DFT results

Co2RhNiP2 (P-62m), at 10 GPa
functional: r2SCAN
largest spin moment on one atom: 0.687 μB

π-phase Mg$_{3}$FeAl$_{9}$Si$_{5}$
functional: PBE
largest spin moment on one atom: 0.000 μB

Fe1 Ni2 O6 P1 (R3)
functional: r2SCAN
largest spin moment on one atom: 1.631 μB

Mo1 Nb3 S8 (P$\bar{6}$m2)
functional: PBE+D3(BJ)
largest spin moment on one atom: 0.002 μB